Calculated properties

PBEsol on rescaled r²SCAN geometries predicts that a pair of substitutional silicon (replacing ruthenium) and interstitial hydrogen atoms in Ru [P63/mmc, hexagonal] (cell with 96 lattice sites, defect–defect distance 3.55 Å, 2 bridging host atoms, H 6-fold coordinated to Ru) (remark: not checked against measurements) has a pair binding energy (positive when binding is favorable) of 0.013 eV. a mean-field microkinetic model on optB88-vdW//rev-vdW-DF2 (worse than guessing on published processes) gives thermal atomic layer deposition of RhSi from cyclopentadienylbis(ethylene)rhodium(I) and then SiH2Cl2 on the silicon-terminated RhSi(011) surface (MnP structure, b < a < c) (doses: 10 Pa for 2 s then 100 Pa for 10 s, with 5 s purges) (remark: this model missed its lab check; the model has no sink for the precursor's carbon, so any that stays limits growth; some by-products' volatility is assumed; no growth of RhSi; that may be false, as this functional puts deposition too far uphill) a net number of Rh atoms deposited per unit area per cycle at 100 °C of 0.00 atoms/nm² and a net number of Si atoms deposited per unit area per cycle at 100 °C of 0.00 atoms/nm². r²SCAN predicts that an O atom (bonded to 4 In; 3.41 Å from the defect) at an O vacancy with one H 2.5 Å away (charge -1; as H on metal; the missing O was bonded to 3 In; the metals nearest to the vacant site are In at 1.7 Å, In at 2.0 Å, In at 2.5 Å, In at 3.3 Å and In at 4.0 Å) in am-In2O3 (remark: such values missed their lab check; a learned potential made the glass; it may ionize in a larger cell; metals trap two of the electrons, and in HSE06 such forms are almost never as stable as charge +1) has a NQCC C_Q for ¹⁷O of -1.41 MHz and an EFG asymmetry parameter η of 0.81. HSE06-D3(BJ)//r²SCAN+rVV10 predicts that the etch step (*Ge)SiH2F + HF(g) + H2O(g) → *GeH + H2O(g) + SiH2F2(g) (HF breaking the last Si-Ge back bond, with H2O as the proton's relay) on H-terminated Ge(111) (one H per surface Ge atom) (1.25 nm² slab model) (remark: its k-points omit Γ, so the gap may be too wide) has a calculated thin-slab bandgap (before the etch step, surface states included) of 1.82 eV, a position of the slab's highest filled level prior to reaction, with the vacuum level set to zero of -4.96 eV, a lowest unoccupied orbital energy of the initial slab on the absolute vacuum scale of -3.14 eV, a calculated gap between the highest occupied and lowest unoccupied levels of the thin slab, surface states included, after the step and loss of any gaseous product of 1.82 eV, an E_HOMO − E_vac of the slab (after the step, any gaseous product desorbed) of -4.88 eV and an E_LUMO − E_vac of the slab (after the step, any gaseous product desorbed) of -3.06 eV. r²SCAN+rVV10//rev-vdW-DF2 gives the reaction Ni(tmeda)Cl2(g) → Ni(s) + tmeda(g) + Cl2(g) (tmeda: tetramethylethylenediamine) (remark: this method missed its lab check, putting depositions too far uphill) a ZPE-uncorrected reaction energy (electronic energies only) of 3.33 eV, a reaction free energy ΔG(T = 200 °C, p_i = 1 bar for each gas) of 2.39 eV, a reaction free energy ΔG(T = 300 °C, p_i = 1 bar for each gas) of 2.22 eV and a reaction free energy ΔG(T = 400 °C, p_i = 1 bar for each gas) of 2.05 eV. HSE06 ΔSCF on r²SCAN+rVV10 geometries predicts that a C atom (in C5H7O2; bonded to O and 2 C; one of 2 alike) of reacted acetylacetone (enol) (split into C5H7O2 (on Al) and H (on O)) on pristine α-Al2O3(1-102) (coverage 0.82 × 10¹⁴ cm⁻²) (remark: not checked against measurements; other products may be lower; less sure, as electrons probably drifted into a level that the hole pulls down) has a ΔE_B(C 1s) relative to C bonded to O and 2 C in the free Hacac molecule, C–O 1.25 Å, C–C 1.43–1.50 Å of -0.58 eV. DD-PBE0 on HSE06 geometries gives Os on Ti's site in tetragonal SrTiO3 [I4/mcm] (charge +3, spin 1/2, about C1 symmetry, nucleus: Sr with 12 O at 2.67 to 2.89 Å, 3.45 Å from the atom with the most spin, mean of 2 alike) (remark: some of the distortion may be the host's own) a ⁸⁷Sr quadrupole coupling e²Qq/h of 17.6 MHz and a spin density integrated over the atom's Voronoi cell of 0.001 electrons. r²SCAN molecular dynamics gives the recoil ejection of F from the surface of AlN(0001), with three F for every four top Al atoms (kick along the outward normal to the F atom, which has 2 F-Al bonds to the surface and lies 0.49 Å below the highest atom, 1.00 nm² cell at 0 K) (remark: not checked against measurements; the fragment may still share charge with the slab where its flight was stopped) an estimated outward kinetic energy E_k retained by the fluorine atom after ejection by a recoil of 8.005 eV of 0.15 eV.